Relaxed structures from a DFT study of these cases:
- an In dangling bond (backed by two As and two O) with Si in place of the In near the interface of Al2O3 on In-terminated InAs(001)
- an In dangling bond (backed by two As and two O) near the interface of Al2O3 on In-terminated InAs(001)

They can include metastable forms and reference structures, such as a clean host or a free molecule. Learned potentials proposed many of the starting structures, and made any amorphous part.

A periodic cell (Al62As40HIn47O104Si, charge +1, net moment 1 μB), relaxed in HSE06:
255
Lattice="12.2171 0 0 0 12.2171 0 -0.1269 -0.2775 28.9809" pbc="T T T"
In 3.311 5.492 0.034
In 2.715 0.219 0.314
In 6.315 8.795 0.514
In 8.935 6.178 0.626
In 11.946 9.029 0.57
In 6.157 3.087 0.657
In 9.281 11.808 0.665
As 1.371 4.257 1.462
As 4.428 7.387 1.662
As 1.434 10.647 1.797
As 10.703 1.401 1.894
As 4.388 1.551 1.874
As 7.393 10.647 2.015
As 7.507 4.658 2.198
As 10.58 7.486 2.164
In 2.953 9.022 3.235
In 0.026 5.851 3.289
In 2.813 3.047 3.358
In 9.108 2.973 3.407
In 5.858 -0.02 3.457
In 5.838 6.11 3.544
In 8.987 9.1 3.507
In 12.191 12.129 3.465
As 1.432 7.519 4.832
As 7.487 1.477 4.906
As 10.638 4.481 4.927
As 4.375 10.565 4.899
As 1.405 1.497 4.986
As 4.32 4.52 4.981
As 7.418 7.614 5.024
As 10.555 10.655 4.96
In 5.937 2.997 6.436
In 9.014 6.015 6.402
In 12.072 9.034 6.392
In 8.986 -0.045 6.477
In 12.054 2.97 6.527
In 2.861 6.084 6.521
In 5.9 9.137 6.533
In 2.897 12.121 6.457
As 4.415 1.459 7.975
As 10.467 1.5 8.041
As 7.462 4.528 7.969
As 1.309 4.562 8.041
As 10.495 7.561 7.952
As 1.331 10.604 7.956
As 7.435 10.677 8.028
As 4.381 7.599 8.069
In 12.005 -0.086 9.473
In 2.871 3.004 9.475
In 5.94 6.035 9.532
In 8.954 9.085 9.489
In 5.914 -0.015 9.573
In 8.938 3.041 9.581
In 11.939 6.043 9.561
In 2.837 9.148 9.565
As 1.28 1.51 10.975
As 4.394 4.487 11.041
As 1.233 7.623 11.04
As 10.458 10.64 11
As 7.417 1.524 11.133
As 7.432 7.585 11.072
As 4.361 10.693 11.098
As 10.393 4.594 11.188
In 2.782 6.034 12.434
In 2.805 0.067 12.538
In 8.927 -0.104 12.564
In 11.944 2.95 12.557
In 5.872 9.087 12.593
In 11.927 9.144 12.583
In 5.87 3.019 12.693
In 8.901 6.187 12.776
As 1.322 4.476 14.005
As 4.202 7.569 13.986
As 1.179 10.829 14.017
As 10.497 1.367 14.14
As 7.516 10.539 14.132
As 4.328 1.435 14.22
As 7.282 4.649 14.277
As 10.421 7.812 14.316
In 8.67 2.732 15.378
In 2.838 9.408 15.362
In -0.015 6.064 15.55
Si 9.523 9.852 15.492
In 3.035 3.26 15.589
In 5.842 11.959 15.634
In 5.536 6.075 15.747
In 11.92 -0.13 15.868
O 7.161 1.421 16.037
O 4.651 10.097 16.148
O 11.019 10.001 16.323
O 6.755 7.836 16.447
O 3.956 4.85 16.558
O 10.857 5.203 16.728
O 1.54 6.655 16.961
Al 5.309 8.718 17.037
O 8.579 9.906 17.029
O 1.375 0.006 17.212
O 4.344 7.282 17.28
O 2.329 2.571 17.437
O 9.119 2.723 17.399
O 1.816 9.499 17.394
O 9.693 7.757 17.547
O 11.527 1.392 17.636
Al 7.964 8.229 17.62
Al 3.143 6 17.707
Al 9.735 5.958 17.735
Al 7.224 1.298 17.777
O 6.022 0.013 17.894
O 8.129 5.281 17.895
Al 10.825 9.117 17.875
Al 1.002 1.531 18.051
Al 1.398 7.973 18.103
Al 1.953 11.009 18.32
O 8.703 0.46 18.37
O 5.953 9.547 18.444
Al 8.799 10.976 18.49
Al 10.078 1.722 18.611
Al 8.284 3.711 18.582
O 6.803 2.725 18.757
O 10.515 10.605 18.783
O 12.064 8.374 18.894
Al 5.189 11.089 18.906
O 3.51 11.217 18.922
Al 2.897 3.037 19.065
O 2.64 4.779 19.053
O 2.571 7.307 19.204
O 7.56 7.661 19.234
O 5.537 5.07 19.447
O 10.077 5.893 19.453
O 1.632 1.928 19.715
O 8.152 10.11 19.826
O 0.866 11.425 19.794
O 9.285 2.947 19.856
Al 6.421 6.444 19.859
O 11.782 3.433 19.952
Al 5.829 3.487 20.044
O 4.279 2.567 20.086
Al 11.305 11.43 20.128
O 10.697 0.858 20.203
Al 6.63 9.093 20.157
O 0.297 6.169 20.337
O 5.33 7.787 20.317
Al 11.221 4.964 20.404
Al 1.943 5.545 20.502
Al 3.622 7.822 20.51
Al 11.697 7.764 20.583
O 5.637 10.672 20.675
Al 9.16 6.535 20.851
O 9.944 8.105 20.945
Al 0.639 2.703 21.127
O 7.532 6.052 21.21
O 3.037 9.326 21.207
Al 1.676 -0.125 21.299
Al 10.07 2.194 21.276
Al 8.988 9.693 21.383
O 3.427 -0.017 21.539
O 3.11 6.446 21.48
O 10.667 10.484 21.483
O 6.008 1.029 21.603
Al 4.288 1.569 21.622
O 6.764 3.547 21.555
O 1.624 4.152 21.641
O 10.244 5.447 21.82
Al 4.169 10.556 21.846
O 7.413 8.795 21.894
O 0.337 8.256 21.978
O 1.077 1.266 22.126
Al 6.659 11.695 22.221
O 8.348 11.167 22.257
O 8.84 1.669 22.416
O 11.364 2.704 22.387
O 0.916 10.878 22.35
Al 1.741 9.297 22.492
Al 7.108 2.128 22.579
Al 7.107 5.139 22.686
O 3.956 2.62 22.929
O 5.305 5.133 22.958
Al 4.044 6.365 22.955
Al 11.515 10.726 23.041
O 4.86 7.873 23.094
O 5.416 10.861 23.103
Al 1.438 4.564 23.391
Al 6.562 8.146 23.351
Al 9.031 0.14 23.455
O 10.918 0.161 23.461
O 8.54 4.429 23.48
O 0.089 5.636 23.515
Al 0.024 1.542 23.561
Al 10.389 5.203 23.617
O 3.061 10.348 23.558
O 7.19 0.525 23.757
Al 0.06 7.495 23.817
O 1.827 8.209 23.845
Al 4.861 3.699 23.901
O 7.25 6.615 23.944
O 2.835 5.535 24.031
O 6.465 2.861 24.141
O 1.007 3.087 24.247
O 11.575 9.39 24.17
O 10.437 6.884 24.275
Al 4.317 11.265 24.384
O 6.602 9.072 24.934
O 8.975 11.303 24.946
O 4.552 0.634 25.001
Al 8.358 3.612 25.049
Al 2.703 9.168 25.066
O 0.706 0.834 25.2
O 10.148 4.113 25.199
Al 6.547 1.252 25.311
O 4.555 4.521 25.509
Al 7.521 10.443 25.536
Al 3.431 5.932 25.711
Al 7.353 6.393 25.747
O 0.378 7.548 25.697
O 3.61 7.735 25.743
O 4.247 10.139 25.746
O 8.232 1.992 25.84
Al 1.326 2.414 25.844
Al 12.012 9.298 25.915
Al 10.475 6.954 26.025
O 1.471 10.144 26.016
O 7.307 4.61 26.121
Al 5.24 8.421 26.159
O 6.489 11.721 26.206
O 11.414 10.945 26.438
Al 0.727 11.773 26.431
O 5.875 6.851 26.515
O 8.774 7.087 26.497
Al 4.14 1.367 26.56
O 5.669 2.241 26.618
O 2.815 2.37 26.628
Al 9.723 11.167 26.58
Al 5.706 4.031 26.749
Al 10.959 4.017 26.756
O 10.733 8.476 26.92
O 8.445 9.952 26.931
O 0.235 3.128 26.989
O 11.415 5.707 26.983
O 2.322 5.68 27.064
Al 5.132 10.974 27.082
Al 0.765 6.602 27.165
Al 8.733 1.82 27.578
O 4.067 -0.029 27.71
O 9.441 0.207 27.724
O 5.529 9.395 27.7
O 10.103 2.903 27.827
Al 9.114 8.569 27.775
O 0.992 0.4 27.986
H 9.217 5.036 28.205
O 5.022 4.266 28.363
O 0.901 7.566 28.559
O 7.527 1.792 28.786
In 11.958 2.112 28.809
O 8.011 7.755 28.935
O 10.037 9.743 28.972

A periodic cell (Al62As40HIn47O104Si), relaxed in HSE06:
255
Lattice="12.2171 0 0 0 12.2171 0 -0.1269 -0.2775 28.9809" pbc="T T T"
In 3.33 5.495 0.04
O 10.163 10.028 0.009
In 2.737 0.227 0.315
In 6.325 8.808 0.525
In 8.939 6.187 0.626
In 11.955 9.028 0.563
In 6.172 3.094 0.661
In 9.29 11.823 0.658
As 1.379 4.271 1.458
As 4.433 7.402 1.658
As 1.44 10.658 1.786
As 10.706 1.417 1.89
As 4.395 1.569 1.873
As 7.4 10.671 2.01
As 7.511 4.674 2.199
As 10.584 7.497 2.16
In 2.96 9.043 3.234
In 0.035 5.871 3.288
In 9.117 2.995 3.41
In 2.818 3.068 3.357
In 5.865 0.001 3.458
In 5.844 6.133 3.543
In 8.999 9.125 3.501
In -0.016 12.147 3.456
As 1.435 7.548 4.823
As 7.491 1.504 4.899
As 10.644 4.508 4.922
As 4.379 10.591 4.893
As 10.562 10.687 4.95
As 1.407 1.52 4.976
As 4.323 4.547 4.972
As 7.425 7.644 5.011
In 5.941 3.029 6.432
In 9.019 6.051 6.398
In 12.087 9.079 6.39
In 8.989 -0.015 6.476
In 12.06 2.997 6.525
In 2.864 6.114 6.514
In 5.914 9.17 6.529
In 2.902 12.151 6.456
As 10.491 7.623 7.925
As 4.416 1.495 7.962
As 10.469 1.532 8.029
As 1.31 4.597 8.024
As 7.46 4.566 7.953
As 4.387 7.634 8.046
As 1.345 10.641 7.959
As 7.435 10.717 8.022
In 12 -0.052 9.479
In 2.87 3.039 9.469
In 5.935 6.075 9.524
In 11.944 6.112 9.523
In 8.966 9.143 9.498
In 5.908 0.025 9.576
In 8.935 3.076 9.571
In 2.871 9.189 9.569
As 1.274 1.559 10.959
As 4.388 4.528 11.027
As 7.407 7.648 11.041
As 1.257 7.66 11.004
As 10.463 10.689 11.015
As 7.416 1.561 11.114
As 10.379 4.685 11.117
As 4.373 10.736 11.113
In 2.787 6.083 12.436
In 2.764 0.087 12.545
In 11.944 3.075 12.488
In 8.916 -0.045 12.598
In 5.943 9.187 12.639
In 11.975 9.177 12.567
In 5.86 3.048 12.674
In 8.891 6.263 12.731
As 10.489 1.552 14.036
As 1.315 4.536 13.998
As 4.182 7.668 13.954
As 1.121 10.907 14.047
As 4.335 1.44 14.189
As 7.254 4.716 14.236
As 10.435 7.842 14.248
As 7.643 10.517 14.183
In 8.622 2.779 15.332
In 2.792 9.48 15.375
In 12.137 6.116 15.538
In 3.011 3.246 15.55
Si 9.903 9.939 15.649
In 5.883 11.93 15.575
In 5.469 6.115 15.683
In 11.616 -0.112 15.832
O 7.127 1.437 15.964
O 4.643 10.108 16.123
O 6.729 7.854 16.427
O 3.916 4.856 16.513
O 11.286 9.428 16.46
O 10.845 5.141 16.714
O 1.504 6.666 16.962
Al 5.283 8.726 17.026
O 8.727 9.824 17.053
O 1.193 -0.03 17.21
O 4.321 7.277 17.272
O 2.312 2.525 17.396
O 8.965 2.654 17.383
O 1.919 9.498 17.457
O 11.444 1.51 17.604
O 9.667 7.611 17.634
Al 7.99 8.164 17.563
Al 7.235 1.304 17.708
Al 3.108 5.991 17.673
O 6.03 0.01 17.837
Al 9.719 5.842 17.76
O 8.087 5.235 17.924
Al 0.926 1.535 17.986
Al 10.792 8.944 18.026
Al 1.396 7.986 18.108
O 8.684 0.403 18.328
Al 1.919 11.048 18.311
O 5.864 9.564 18.45
Al 8.829 10.929 18.474
Al 9.998 1.68 18.598
Al 8.194 3.661 18.597
O 6.714 2.684 18.746
O 10.535 10.543 18.798
Al 5.152 11.137 18.868
O 3.477 11.368 18.899
Al 2.856 3.004 19.029
O 2.611 4.75 19.019
O 12.109 8.327 19.008
O 2.547 7.259 19.218
O 7.504 7.67 19.189
O 5.501 5.059 19.469
O 10.054 5.786 19.484
O 1.528 1.985 19.666
O 9.195 2.866 19.831
Al 6.404 6.437 19.837
O 8.139 10.096 19.813
O 0.867 11.399 19.833
Al 5.778 3.465 20.043
O 4.219 2.552 20.097
O 11.595 3.343 20.149
Al 6.604 9.098 20.114
Al 11.303 11.399 20.131
O 10.678 0.816 20.183
O 5.319 7.779 20.331
O 0.294 6.114 20.382
Al 11.207 4.95 20.486
Al 1.963 5.533 20.482
Al 3.613 7.804 20.498
Al 11.718 7.721 20.649
O 5.623 10.689 20.661
Al 9.152 6.517 20.844
O 9.947 8.083 20.908
Al 10.139 2.228 21.232
Al 0.645 2.671 21.166
O 7.522 6.051 21.194
O 3.036 9.31 21.213
Al 1.676 -0.186 21.329
Al 8.975 9.682 21.364
O 6.752 3.544 21.54
O 3.114 6.43 21.485
O 10.669 10.446 21.498
O 3.424 -0.04 21.569
O 6.001 1.033 21.599
Al 4.275 1.555 21.632
O 1.621 4.134 21.634
Al 4.183 10.539 21.842
O 10.236 5.485 21.871
O 7.41 8.788 21.881
O 0.345 8.211 22.044
O 1.097 1.229 22.132
O 8.348 11.165 22.232
Al 6.658 11.693 22.192
O 8.874 1.675 22.38
O 0.92 10.833 22.39
O 11.376 2.655 22.48
Al 1.761 9.266 22.526
Al 7.138 2.125 22.55
Al 7.111 5.13 22.67
O 3.958 2.614 22.939
O 5.314 5.127 22.963
Al 4.053 6.356 22.956
O 4.865 7.863 23.117
Al 11.511 10.684 23.059
O 5.432 10.851 23.099
Al 6.57 8.138 23.34
Al 9.051 0.143 23.414
Al 1.453 4.542 23.393
O 10.936 0.12 23.473
O 8.542 4.42 23.476
O 0.097 5.606 23.546
Al 0.042 1.499 23.582
O 3.077 10.321 23.573
O 7.21 0.531 23.733
Al 10.394 5.196 23.651
Al 4.877 3.689 23.899
O 7.268 6.611 23.936
Al 0.075 7.468 23.854
O 1.844 8.188 23.885
O 2.844 5.53 24.032
O 6.484 2.856 24.13
O 11.577 9.364 24.206
O 1.065 3.062 24.257
O 10.457 6.872 24.313
Al 4.334 11.25 24.382
O 6.618 9.063 24.928
O 8.985 11.307 24.921
O 4.561 0.622 24.998
Al 8.353 3.602 25.039
Al 2.722 9.157 25.093
O 0.724 0.815 25.216
O 10.14 4.115 25.215
Al 6.564 1.248 25.291
O 4.563 4.512 25.509
Al 7.54 10.437 25.515
Al 3.438 5.923 25.711
Al 7.374 6.389 25.739
O 0.39 7.53 25.729
O 8.241 1.987 25.838
O 3.627 7.725 25.771
O 4.266 10.131 25.752
Al 1.35 2.399 25.855
Al 12.025 9.282 25.942
O 1.484 10.129 26.044
O 7.316 4.606 26.117
Al 10.491 6.942 26.06
Al 5.264 8.411 26.16
O 6.508 11.715 26.189
Al 0.738 11.758 26.45
O 5.898 6.842 26.511
O 8.786 7.088 26.506
O 11.423 10.931 26.453
Al 4.161 1.355 26.56
O 5.684 2.236 26.603
Al 9.732 11.183 26.552
O 2.827 2.345 26.662
Al 5.718 4.027 26.745
Al 10.964 4.005 26.762
O 8.475 9.951 26.908
O 0.239 3.11 26.984
O 11.427 5.688 27.01
O 10.76 8.455 26.968
O 2.334 5.663 27.069
Al 5.159 10.968 27.079
Al 0.78 6.581 27.191
Al 8.738 1.821 27.574
O 4.096 -0.038 27.715
O 9.449 0.21 27.71
O 5.561 9.392 27.697
O 10.108 2.901 27.837
Al 9.125 8.581 27.787
O 1.002 0.393 27.997
H 9.208 5.037 28.206
O 5.037 4.264 28.36
O 0.922 7.545 28.584
O 7.532 1.788 28.782
In 11.973 2.114 28.817
O 8.016 7.766 28.938

A periodic cell (Al62As40HIn47O104Si, charge +2), relaxed in HSE06:
255
Lattice="12.2171 0 0 0 12.2171 0 -0.1269 -0.2775 28.9809" pbc="T T T"
In 3.308 5.492 0.03
In 2.708 0.217 0.312
In 6.323 8.791 0.513
In 8.95 6.179 0.634
In 11.955 9.038 0.572
In 6.16 3.084 0.653
In 9.29 11.802 0.665
As 1.379 4.254 1.468
As 4.44 7.381 1.667
As 1.446 10.645 1.807
As 10.716 1.397 1.894
As 4.397 1.544 1.873
As 7.411 10.637 2.023
As 7.518 4.652 2.197
As 10.597 7.489 2.171
In 2.976 9.023 3.236
In 0.048 5.856 3.288
In 2.834 3.049 3.358
In 9.126 2.975 3.402
In 5.879 -0.019 3.452
In 5.856 6.106 3.546
In 9.01 9.101 3.518
In -0.007 12.133 3.47
As 1.458 7.519 4.84
As 7.511 1.477 4.91
As 10.66 4.482 4.927
As 4.401 10.565 4.902
As 1.431 1.497 4.995
As 4.344 4.516 4.994
As 7.44 7.609 5.032
As 10.587 10.654 4.976
In 5.967 2.995 6.441
In 9.045 6.017 6.401
In 12.115 9.039 6.404
In 9.015 -0.041 6.477
In 12.082 2.978 6.525
In 2.886 6.085 6.526
In 5.922 9.135 6.534
In 2.933 12.124 6.457
As 4.447 1.456 7.993
As 10.501 1.504 8.046
As 7.492 4.531 7.978
As 10.534 7.559 7.959
As 1.395 10.597 7.98
As 7.461 10.677 8.029
As 1.338 4.562 8.054
As 4.406 7.601 8.086
In 12.065 -0.073 9.454
In 2.907 3.009 9.481
In 5.959 6.027 9.533
In 8.988 9.09 9.47
In 5.949 -0.023 9.579
In 8.976 3.047 9.578
In 11.981 6.052 9.569
In 2.892 9.147 9.611
As 1.331 1.503 10.992
As 10.513 10.642 10.972
As 7.445 1.532 11.135
As 4.421 4.489 11.064
As 1.262 7.628 11.08
As 7.487 7.569 11.063
As 10.438 4.59 11.199
As 4.446 10.682 11.167
In 9.054 -0.032 12.497
In 2.834 6.056 12.464
In 2.839 0.052 12.561
In 12.008 2.964 12.558
In 5.966 9.034 12.622
In 11.935 9.158 12.593
In 5.896 3.012 12.703
In 8.91 6.145 12.769
As 1.362 4.488 14.028
As 4.278 7.565 14.036
As 1.179 10.832 14.04
As 7.656 10.621 14.126
As 4.369 1.42 14.241
As 10.531 1.416 14.159
As 7.299 4.635 14.291
As 10.398 7.796 14.307
In 8.697 2.756 15.424
In 2.858 9.41 15.353
In 3.073 3.253 15.612
In -0.027 6.033 15.568
Si 9.306 9.647 15.563
In 5.891 11.963 15.672
In 5.601 6.038 15.825
In 11.936 -0.072 15.871
O 7.194 1.428 16.087
O 4.692 10.107 16.138
O 10.789 10.093 16.211
O 6.775 7.826 16.483
O 3.978 4.848 16.584
O 10.714 5.312 16.667
O 1.524 6.634 16.955
Al 5.299 8.695 17.004
O 8.433 9.992 17.039
O 1.4 0.007 17.208
O 4.33 7.284 17.289
O 1.747 9.492 17.347
O 2.348 2.57 17.447
O 9.184 2.789 17.428
O 9.567 7.879 17.547
O 11.549 1.392 17.635
Al 3.132 5.999 17.719
Al 9.6 6.055 17.7
Al 7.224 1.298 17.827
Al 7.808 8.387 17.782
Al 10.791 9.166 17.825
O 6.075 -0.037 17.926
O 8.033 5.288 17.889
Al 1.026 1.526 18.06
Al 1.36 7.964 18.083
Al 1.959 10.984 18.302
O 8.722 0.516 18.415
O 6.068 9.47 18.409
Al 8.786 11.031 18.508
Al 10.121 1.78 18.635
Al 8.289 3.738 18.601
O 10.517 10.654 18.73
O 6.815 2.735 18.773
O 12.008 8.376 18.835
O 3.548 11.078 18.845
Al 5.228 11.011 18.895
Al 2.895 3.048 19.081
O 2.618 4.786 19.055
O 2.542 7.323 19.185
O 7.584 7.611 19.346
O 10.014 5.915 19.401
O 5.49 5.057 19.46
O 1.636 1.922 19.72
O 8.162 10.08 19.808
O 0.877 11.428 19.771
O 9.292 2.987 19.889
O 11.796 3.455 19.889
Al 6.379 6.416 19.901
O 4.279 2.551 20.079
Al 5.818 3.481 20.055
Al 11.314 11.449 20.105
O 10.715 0.883 20.209
Al 6.627 9.059 20.239
Al 11.158 4.964 20.345
O 0.251 6.169 20.289
O 5.3 7.784 20.302
Al 1.895 5.543 20.499
Al 3.588 7.821 20.501
Al 11.664 7.763 20.555
O 5.624 10.614 20.655
Al 9.093 6.565 20.806
O 9.926 8.114 20.939
Al 0.609 2.711 21.105
O 7.491 6.032 21.244
O 3.015 9.326 21.193
Al 1.668 -0.115 21.292
Al 10.038 2.188 21.301
Al 8.998 9.692 21.386
O 3.423 -0.032 21.494
O 3.074 6.445 21.468
O 10.668 10.498 21.45
O 6.004 1.008 21.606
Al 4.283 1.553 21.615
O 6.745 3.532 21.563
O 1.598 4.15 21.63
O 10.2 5.461 21.774
Al 4.154 10.54 21.844
O 0.326 8.259 21.937
O 7.416 8.791 21.922
O 1.058 1.273 22.113
O 0.907 10.885 22.334
O 8.35 11.164 22.253
Al 6.665 11.7 22.261
O 8.818 1.657 22.433
O 11.35 2.719 22.365
Al 1.719 9.296 22.471
Al 7.088 2.122 22.59
Al 7.082 5.124 22.713
O 3.938 2.6 22.919
Al 4.017 6.358 22.944
O 5.275 5.12 22.954
Al 11.508 10.735 23.023
O 4.853 7.862 23.066
O 5.406 10.851 23.092
Al 1.41 4.565 23.379
Al 6.548 8.127 23.372
Al 9.026 0.131 23.474
O 10.906 0.165 23.451
O 8.529 4.413 23.479
O 0.063 5.641 23.476
O 3.056 10.345 23.54
Al 0.015 1.551 23.554
Al 10.364 5.211 23.579
O 7.181 0.509 23.77
Al 0.041 7.494 23.795
O 1.812 8.205 23.819
Al 4.833 3.684 23.899
O 2.811 5.526 24.023
O 7.223 6.595 23.968
O 6.437 2.848 24.142
O 11.567 9.39 24.14
O 0.981 3.091 24.239
O 10.417 6.886 24.254
Al 4.31 11.255 24.382
O 6.585 9.063 24.943
O 4.545 0.624 24.997
Al 2.691 9.157 25.047
O 8.966 11.286 24.952
Al 8.364 3.612 25.059
O 0.698 0.836 25.188
O 10.145 4.12 25.191
Al 6.535 1.247 25.32
O 4.541 4.516 25.506
Al 7.509 10.433 25.55
Al 3.411 5.921 25.702
O 0.367 7.545 25.674
O 3.604 7.723 25.718
O 4.234 10.129 25.742
O 8.225 1.986 25.836
Al 1.315 2.415 25.835
Al 7.337 6.382 25.769
Al 12.003 9.298 25.89
Al 10.463 6.95 26.006
O 1.462 10.14 25.991
O 7.296 4.598 26.127
Al 5.223 8.412 26.171
O 6.476 11.713 26.211
O 11.409 10.944 26.418
Al 0.722 11.77 26.417
O 5.865 6.848 26.541
O 8.766 7.075 26.501
Al 4.126 1.36 26.555
O 5.656 2.232 26.623
O 2.808 2.373 26.608
Al 9.719 11.148 26.589
Al 5.691 4.022 26.747
Al 10.956 4.021 26.749
O 10.717 8.481 26.885
O 8.428 9.946 26.946
O 0.232 3.132 26.987
O 11.408 5.712 26.972
O 2.311 5.682 27.062
Al 5.114 10.968 27.082
Al 0.755 6.609 27.152
Al 8.731 1.812 27.574
O 4.049 -0.033 27.705
O 9.442 0.199 27.724
O 5.51 9.392 27.708
O 10.101 2.898 27.815
Al 9.115 8.559 27.77
O 0.988 0.395 27.975
H 9.236 5.033 28.217
O 5.014 4.259 28.364
O 0.895 7.587 28.535
O 7.529 1.785 28.785
In 11.952 2.105 28.796
O 8.021 7.752 28.942
O 10.051 9.743 28.955
